Calculated properties

When a neutral nickel vacancy (Vac_Ni) in kagome-staircase nickel orthovanadate (site 4a at 0 0 0, Ni-rich) is calculated with r2SCAN+U, the ΔEf is 5.01 eV.